Q: What does HSE06 give for C₁₆H₂₀ClNO₂ [P1̄, triclinic]?
A: The calculated Eg^dir is 4.58 eV and the calculated band gap in the presence of spin-orbit coupling is 4.56 eV.

Task: estimate the HSE06 result for AmFe₄Cu₃O₁₂ [Im3̄, cubic].
Answer: calculated Eg^dir 1.21 eV

Q: What does HSE06 give for Y₂CS [R3m, rhombohedral]?
A: The calculated Eg^dir is 1.07 eV and the calculated band gap in the presence of spin-orbit coupling is 1.07 eV.

Task: estimate the HSE06 result for Ca2SmTaO6 [Pc] (remark: 4f levels left out).
Answer: calculated Eg^dir 6.13 eV, calculated band gap in the presence of spin-orbit coupling 5.97 eV and calculated lowest direct energy gap with spin–orbit effects 6.02 eV